First-principles data

formula	symmetry	system	functional	remark	result
wurtzite-phase GaN(0001) capacitor with LaO-terminated LaNiO3(001) top and bottom electrodes shorted together	-	8 cation planes thick, cubic perovskite LaNiO3 strained to fit the film, single domain, planes counted from the interface that the polarization points away from	r2SCAN+rVV10	not checked against measurements; an electrode reconstructed; an interface reacted	LDOS at EF (cation plane 1) 0.044 per eV per cation; LDOS at EF (cation plane 2) 0.0028 per eV per cation; LDOS at EF (cation plane 3) 0.00047 per eV per cation; LDOS at EF (cation plane 4) 0.00027 per eV per cation; LDOS at EF (cation plane 5) 0.00096 per eV per cation; LDOS at EF (cation plane 6) 0.0044 per eV per cation
freestanding polar orthorhombic (Pmn2_1) HfO2 (011) slab with 5 cation layers	-	indexed on a 3.4 × 5.1 × 3.8 Å cell, with 2 × (O replaced by 2 F) on each face per 43 Å² cell, faces named by its polarization as cut	r2SCAN+rVV10	not checked against measurements; the film left that phase as it relaxed, and what it became depends on the search	mean M–(μ_3-O) bond distance on the face with negative bound charge 2.11 Å; average net Bader charge of O with 3 cation neighbors at the P− surface -1.29 e; mean M–(μ_4-O) bond distance on the face with negative bound charge 2.19 Å; average net Bader charge of O with 4 cation neighbors at the P− surface -1.34 e
Ti-substituted InGaZnO4 (R3m, 25% of the Zn sublattice, 3.1×10²¹ cm⁻³)	-	crystal with separate Ga and Zn layers, neutral dopants in a periodic supercell, undoped r2SCAN lattice parameters, Cs site symmetry, without SOC	HSE06 on r2SCAN geometries	this method missed its lab check; another form is close in energy, and other methods may prefer it	calculated change in Eg on adding as many electrons to the undoped host in jellium -0.244 eV; absorption-edge blueshift for the pristine host with as many added electrons and a uniform compensating background 1.878 eV; optical effective mass m*_opt of the dopant-free host with as many extra electrons and a uniform neutralizing background 0.610 m_0; unscreened plasma frequency of the undoped host with the same number of electrons in a jellium background 2.63 eV
CaSi	#63	calcium atoms randomly occupying silicon lattice sites, 12% of Si sites, equivalent to 6.2 per 100 total lattice sites	PBEsol	many defects may have changed form on relaxing	D_calc 2.34 g/cc; relative volume difference from the pristine crystal with the same number of sites (uncertain by 0.5 percentage points or more) 7.2 %
beta-Ga2O3	C2/m	In on Ga's site next to Zn on Ga's site, charge 0, spin 1/2, on the Ga site with 4 O at a mean 1.84 Å and the Ga site with 6 O at a mean 2.00 Å, about Cs symmetry, nucleus: Ga with 4 O at 1.83 to 1.87 Å, 4.44 Å from the atom with the most spin, mean of 2 alike	HSE06	the sign means little, as η is near 1	⁶⁹Ga nuclear quadrupole coupling eQV_zz/h -15.1 MHz; electric field gradient asymmetry parameter 0.93
yttrium–oxygen bond rupture by the combined action of HF and H3O⁺ in water for the Y(OH)2(H2O)–OSi(OH)3 cluster representing yttrium silicate	-	+3 explicit H2O, 1 M etchant in already associated form, alternative to the lowest route found, entering ligand binds the metal first	LC-ωPBE-D3(BJ)/SMD//B3LYP-D4	this method missed its lab check; the metal has fewer neighbors than in many solids, so may react far more easily than its film; the metal may hold too few waters; ωB97M-V's barriers on metals are below measured ones; forms with a further bridge, which can be much lower, were left out	ΔG‡ at 25 °C (maximum rise in G from the reactants or any prior minimum) 42.5 kJ mol⁻¹
a free-standing (111) film of 5 cation layers cut from cubic (fluorite, Fm-3m) CeO2	-	with 2 × (O added as a peroxide) on each face per 51 Å² cell	PBEsol on r2SCAN+rVV10 geometries	not checked against measurements	surface energy (mean of both faces, relative to the crystal and free O2 at 0 K) 0.94 J m⁻²; energy referenced to the cubic fluorite bulk (Fm-3m) and gaseous O2 at 0 K 299.7 meV per cation; adsorption energy per O atom as peroxide, relative to the bare film and O2 (negative if favorable) 0.183 eV; abs(E_vac(top face) − E_vac(bottom face)) 0.00 eV
acetylacetone (enol) adsorbed on fluorinated bixbyite Y2O3(111), with 9.3 F per nm²	-	coverage 0.52 per nm², reacted: split into C5H7O2 (on Y) and H (on O), 1 O-H bond opened	rev-vdW-DF2//r2SCAN+rVV10	not checked against measurements; one of several forms of this termination; other products may be lower	ΔE_ads, reactive, from the gas phase (exothermic < 0) -1.35 eV
La2Si2O7 in non-crystalline form	-	reaction La-O + H2S → La-SH + H-O of one molecule with one La-O bond, one scissile bond of 2.64 Å chosen for a low-energy transition state and product, 9 O around the attacked La, 3 La around the leaving O at 95° and 138° to the scissile bond	r2SCAN+rVV10	this method missed its lab check on reaction energies; a learned potential made the glass; other bonds change too; the search is unsure in glasses with a metal; the attacked bond doesn't fully break	E(product) − E(empty glass) − E(free molecule) -1.21 eV
CH3OH* → CH3O* + H* on Mo(321) precovered with 6.3 Br/nm²	-	A = 1.11 nm²	RPBE//rev-vdW-DF2	not checked against measurements	reaction energy E_rxn, non-interacting separate adsorbates -1.26 eV
a shorted capacitor of polar (Pca21) Hf0.5Zr0.5O2 (001) between W(110) electrodes	-	8 cation planes thick, ordered alloy, bcc W strained to fit the film, abrupt single-domain model, polarization counted from cubic fluorite, with Sc in place of all the outermost cations and 1/2 O removed for each outermost cation at its top interface, polarized toward the top interface	TASK on r2SCAN+rVV10 geometries	not checked against measurements; the film became distorted at an interface	out-of-plane electric field Ez inside the film (negative if antiparallel to P) -3.9 MV/cm
Co	P63/mmc	in shear on (11-20) along [0001], other stresses relaxed	PBEsol	past the first instability in PBEsol	length of the most stretched Co–Co bond at 12.2% shear strain 2.597 Å; length of the most stretched Co–Co bond at 14% shear strain 2.625 Å; length of the most stretched Co–Co bond at 15.5% shear strain 2.651 Å; length of the most stretched Co–Co bond at 17.5% shear strain 2.687 Å; length of the most stretched Co–Co bond at 21% shear strain 2.761 Å
ZnSe	-	vacant Zn site (VZn), N↑ − N↓ equivalent to 1 μB at q = +1 and 0 μB at q = 0	r2SCAN	the same atoms are lower as another defect; the spin is unsure; one charge would lose its carrier to a band; depends on the cell's size	generalized coordinate change ΔQ, charge states +1/0 1.44 amu^½ Å; largest atomic displacement between the +1 and 0 charge states 0.06 Å
α-quartz GeO2	P3121	F on O's site next to Hf on Ge's site, charge 0, spin 1/2, about C1 symmetry, nucleus: Hf with 3 O at 1.90 to 1.93 Å and 1 F at 1.97 Å, part of the defect, 3.17 Å from the atom with the most spin	PBEsol on HSE06 geometries	this charge is never the stable one	site spin magnetisation (Voronoi-cell integration) 0.047 electrons
gaseous SnMe3(NC4H8)	-	name: trimethyl(pyrrolidino)tin	G0W0@ωB97X-D3(BJ)//ωB97X-D3(BJ)	not checked against measurements	IE of occupied level 14, numbered from the top with degenerate levels merged 21.9 eV; IE of occupied level 15, numbered from the top with degenerate levels merged 22.4 eV; IE of occupied level 16, numbered from the top with degenerate levels merged 22.9 eV; IE of occupied level 17, numbered from the top with degenerate levels merged 23.5 eV; IE of occupied level 18, numbered from the top with degenerate levels merged 27.4 eV
2×1-reconstructed Ge(001), otherwise H-terminated	-	reaction Si2H6(g) → SiH3* + SiH3* (dissociative adsorption; SiH3 goes to the Ge atom and SiH3 to the Sn atom) at neighbouring atoms of two dimers in one row (bare Ge and bare Sn), surface supercell of 2.56 nm²	transition-state theory on rev-vdW-DF2//r2SCAN+rVV10	r2SCAN+rVV10 missed its lab check on barriers; a lower path may exist	log10 of the reaction rate per free site in s⁻¹ from the gas at 1 Torr and 300 °C -1.6; log10 of the reaction rate per free site in s⁻¹ from the gas at 1 Torr and 400 °C -1.2; log10 of the reaction rate per free site in s⁻¹ from the gas at 1 Torr and 500 °C -0.9; log10 of the rate constant in s⁻¹ from the adsorbed state at 300 °C 6.0; log10 of the rate constant in s⁻¹ from the adsorbed state at 400 °C 6.8; log10 of the rate constant in s⁻¹ from the adsorbed state at 500 °C 7.4